- In2Pd7Ba3 in R-3m, #166: r²SCAN states at the Fermi level 0.39 per eV per atom
- HgTl2Te in R-3m: r²SCAN+rVV10 shifted to the HSE06 gap calculated onset above band gap 0.94 eV, onset of direct absorption at 10 per μm 1.49 eV, direct absorption at 589 nm 90 per μm, efficiency of an ideal solar cell 0.5 μm thick by direct absorption 3.1 %
- RbLiMoCl6 in C2: r²SCAN+U+rVV10 mean Bader basin volume (Rb) 28.5 Å³, mean Bader basin volume (Li) 3.5 Å³, mean Bader basin volume (Mo) 12.4 Å³, mean Bader basin volume (Cl) 31.8 Å³
- V3O5F3 in Cc, #9: r²SCAN+U elastic constant (C46) -14.9 GPa
- PbH2F14As2 in P-1, #2: r²SCAN + SOC r2SCAN gap with the coupling 5.88 eV
- CaSr5 in Cmmm, #65: r²SCAN shear modulus 5.3 GPa, Young's modulus 13.9 GPa, Poisson ratio 0.31, density 2.44 g/cm³, hydrostatic bulk modulus 12.4 GPa, universal anisotropy index 2.3
- Pt14RuNi in Amm2, #38, ruthenium-99 Mössbauer spectra: r²SCAN isomer shift against Ru metal (Ru) -0.36 mm/s, quadrupole coupling (Ru) -0.04 mm/s, field gradient Vzz (Ru) -0.52 ×10²¹ V/m², field gradient's asymmetry (Ru) 0.24
- AgCu4Pt in P-1, #2: r²SCAN states at the Fermi level 0.34 per eV per atom
- BiSnZr6 in Amm2, #38: r²SCAN resistivity times mean free path along worst axis 28.6 ×10⁻¹⁶ Ω m²
- CaSc5In6 in Immm: r²SCAN nearest neighbours (Sc–In) 3.05 Å, nearest neighbours (Ca–In) 3.17 Å
- SrGa6 in P4/mmm: r²SCAN states at the Fermi level per eV per atom of its element (Sr 4d) 0.53, states at the Fermi level per eV per atom of its element (Ga 4s) 0.037, states at the Fermi level per eV per atom of its element (Ga 4p) 0.21
- titanium disulfide in I4/m, #87: r²SCAN energy above hull 55 meV/atom, cohesive energy 4.97 eV/atom, density 2.75 g/cm³; vs experiment: TiS2 (CdI2 type, P-3m1): cohesive energy = 326.2 kcal/mol; TiS2 (P-3m1): density = 3.22 g/cm³ (approximate)
- Bi6MgO16S2 in C2, #5: r²SCAN electrons per atom (filled shells, Bi 6s) 1.7, band centre from the valence band top (filled shells, Bi 6s) -7.93 eV, electrons per atom (filled shells, Bi 6p) 1.3, band centre from the valence band top (filled shells, Bi 6p) -3.17 eV, electrons per atom (filled shells, S 3p) 1.2, band centre from the valence band top (filled shells, S 3p) -6.70 eV
- SnMgRb2Te4 in I-42m, #121: HSE06 calculated least direct gap 1.96 eV, calculated band gap with spin-orbit coupling 1.52 eV, calculated least direct gap with spin-orbit coupling 1.94 eV
- PdFe15 in Pm-3m, #221: r²SCAN + SOC orbital moments (spins along a, Pd) 0.043 μB
- C13H15Cl2NO2 in P-1: r²SCAN+rVV10 elastic constant (C44) 1.6 GPa, elastic constant (C55) 4.2 GPa, elastic constant (C66) 3.6 GPa, elastic constant (C14) 1.7 GPa, elastic constant (C15) 0.3 GPa, elastic constant (C16) -0.7 GPa
- TiUCdO6 in P-31c, #163: r²SCAN + SOC r2SCAN gap with the coupling 2.02 eV
- PtNi2Si in P4/mmm, #123: r²SCAN colour CIELAB (L*) 85, colour CIELAB (a*) 0.00, colour CIELAB (b*) 4, colour CIELAB (C*) 4
- Na2SeO4 in Cmcm: r²SCAN r2SCAN gap without the coupling 4.32 eV
- InAuSm in P-62m, #189: r²SCAN colour CIELAB (L*) 78, colour CIELAB (a*) 4, colour CIELAB (b*) 3, colour CIELAB (C*) 5
- rhodium vanadate in Pnc2, #30: r²SCAN + SOC valence spin splitting 9 meV, valence spin splitting coefficient α 0.15 eV Å, conduction spin splitting 21 meV
- Na2TeBr6 in R-3, #148: r²SCAN + SOC valence spin splitting 0.00 meV, valence spin splitting coefficient α 0.00 eV Å, conduction spin splitting 0.00 meV, conduction spin splitting coefficient α 0.00 eV Å
- Tb2O2Te in I4/mmm: r²SCAN mean Bader basin volume (Tb) 15.4 Å³, mean Bader basin volume (O) 12.8 Å³, mean Bader basin volume (Te) 40.4 Å³
- C20H14ClN in P-1, #2: r²SCAN+rVV10 shifted to the HSE06 gap refractive index at 589 nm (at 20° from b) 1.63, refractive index at 589 nm (at 40° from c) 2.03, refractive index at 589 nm (at 53° from a) 2.24